Simulation summary

| formula | symmetry | case | method | remark | result |
|---|---|---|---|---|---|
| O2 interstitial in amorphous In-Zn oxide with a cation ratio of In:Zn = 1:5 | - | n-type limit with E_F at the CBM, vs. O2 gas | DD-PBE0 | a learned potential made the glass; not checked against measurements, and a related check on crystals missed; without dispersion | site-to-site standard deviation of the formation energy E_f in the -1 charge state (sites beside voids) 0.66 eV; site-to-site standard deviation of the formation energy E_f in the -2 charge state (sites beside voids) 0.73 eV |
| AlN | P63mc | wurtzite structure, under a constant hydrostatic pressure of 8 GPa, in shear on (0001) along [1-100], other stresses relaxed, stress and strain counted from the hydrostatic state | DFT-PBEsol | - | true (Cauchy) shear stress when sheared by 1.4% 1.59 GPa; true (Cauchy) shear stress when sheared by 3.5% 3.93 GPa; true (Cauchy) shear stress when sheared by 7% 7.60 GPa; true (Cauchy) shear stress when sheared by 10.5% 10.8 GPa; true (Cauchy) shear stress when sheared by 14% 13.5 GPa; true (Cauchy) shear stress when sheared by 17.5% 15.5 GPa |
| amorphous HfO2 with 6.7 OH per nm² | - | Al atom (bonded to 3 Cl, and to O of the surface) of intact adsorbed AlCl3, coverage 0.84 per nm² | HSE06 ΔSCF on r²SCAN+rVV10 geometries | its lab check passed, but had no case like this; one small patch, and a learned potential made the glass; its calibration, in a metal, may not carry over; a bond of the surface opens | Al 2p3/2 core-level binding energy (CLBE, from the surface's pre-adsorption vacuum level, aligned to one measured peak) 79.50 eV |
| amorphous In-Ga-Zn oxide (In:Ga:Zn = 4:2:3) | - | Zn atom (bonded to 4 O; 3.75 Å from the defect) at interstitial H (charge +1; as a hydroxyl; nearest metals In at 2.6 Å, In at 2.6 Å, In at 2.7 Å, Ga at 2.8 Å and In at 3.0 Å) | LAK on r²SCAN geometries | such values missed their lab check; a learned potential made the glass | C_Q(⁶⁷Zn) -31.9 MHz |
| atomic S adsorbed on Ru(0001), with a quarter layer of O in hcp hollows (2×2) | - | coverage 0.99 per nm² | r²SCAN+rVV10 in VASP | not checked against measurements | adsorbate binding energy E_b (more negative = stronger binding) -5.41 eV |
| sodium thallide | P63/mmc | structure optimized with r2SCAN | PBEsol + Boltzmann transport with a constant mean free path | the same calculation in r2SCAN missed its lab check; so anisotropic that a polycrystal's value can lie far from the mean | effective carrier density derived from the magnitude of the averaged Hall coefficient at 295 K 0.144 ×10²² cm⁻³; Hall mobility per nanometre of carrier mean free path (T = 295 K) 11.2 cm²/Vs |
| the reaction CoCl* → Co* + Cl* on Co(0001) | - | - | RPBE//rev-vdW-DF2 | the saddle has no imaginary mode on a rigid slab | activation energy from the adsorbed reactant 0.50 eV |
| low-density a-InGaZnO4 (ρ = 4.75 g/cm³) | - | Ga atom (bonded to 4 O; 3.65 Å from the defect) at an O vacancy (charge 0; the missing O was bonded to 1 Ga and 2 Zn; nearest metals Ga at 1.5 Å, Zn at 1.7 Å, Zn at 2.8 Å, In at 3.1 Å and Ga at 3.6 Å) | DFT (r2SCAN) | not checked against measurements; a learned potential made the glass; with the core hole its sign may differ | initial-state ΔBE(Ga 1s) vs. the Ga mean in the defect-free film 0.42 eV; initial-state contribution to the Ga 1s binding energy shift, referenced to the same atom with no defect present -0.25 eV |